Simulation summary

Calculations on RuNiZnSn (space group P4mm, No. 99) (in the FeNiZnSn lattice) with DFT-PBE yield a mean distance to the nearest neighbour of 2.629 Å and a mean distance from the Ru site to its 13 nearest neighbours of 2.817 Å.